DFT results

Calculations on the aqueous cleavage of the Si-Br bond of Si(SiH3)3-Br (a cluster model of silicon after a halogen's etch) by water (helped by HF) (3 further explicit waters, etchant at 1 mol/L, associative path) with PBE0-D3(BJ)/SMD//B3LYP-D4 (remark: this method missed its lab check; no saddle was found, so a constrained structure stands in for it) yield a Gibbs free energy of the first transition state (Si-O bond formation) relative to the separated reactants at 25 °C of 39.3 kJ mol⁻¹.
Calculations on the breaking of the Si-Ge bond in a cluster model of SiGe, SiH2(OH)-GeH3, on reaction with F⁻ in the aqueous phase (1 M etchant, 3 more waters treated explicitly, associative channel) with PBE0-D3(BJ)/SMD//B3LYP-D4 (remark: this method missed its lab check; no saddle was found, so a constrained structure stands in for it) yield a Gibbs free energy of the first transition state (Si-F bond formation) relative to the separated reactants at 25 °C of 36.9 kJ mol⁻¹.
Calculations on water-induced rupture of the Ge–Ge bond in the model germanium cluster GeH(OH)2-GeH3 with the aid of NH3 in aqueous medium (1 M etchant, 3 more waters treated explicitly, associative channel) with r²SCAN-D4/SMD//B3LYP-D4 (remark: this method missed its lab check; in ωB97M-V/SMD it lies below a neighboring minimum, so is no barrier from that side) yield a G(TS1) − G(separated reactants) for Ge–O bond formation with H transfer at 25 °C of 43.9 kJ mol⁻¹.
Calculations on the cleavage of the Si–Si bond in the Si cluster model SiH(SiH3)2-SiH3 by aqueous F⁻ (6 additional explicit water molecules, 1 M etchant, direct pathway without adduct formation) with ωB97M-V/C-PCM//B3LYP-D4 (remark: this method missed its lab check; no saddle was found, so a constrained structure stands in for it) yield a relative Gibbs free energy of TS1 (Si-F bond making, Si-Si bond breaking, 25 °C, separated reactants = 0) of 112.4 kJ mol⁻¹.